| compound | symmetry | method | remark | κph,a (300 K, r2SCAN+U BTE) [W/(m K)] | lattice thermal conductivity along the b axis at 300 K (BTE, r2SCAN+U) [W/(m K)] | lattice thermal conductivity along the c axis at 300 K (BTE, r2SCAN+U) [W/(m K)] | r2SCAN+U Boltzmann-transport lattice thermal conductivity κl along the highest-κ direction at 300 K [W/(m K)] | directionally averaged isotopically pure lattice thermal conductivity κ_lat at 300 K from the Boltzmann transport equation with r²SCAN+U [W/(m K)] |
|---|---|---|---|---|---|---|---|---|
| Tm2CuO4 | P21/c | r2SCAN+U | without scattering by spins | 7.98 | 10.21 | 10.70 | 10.75 | 9.64 |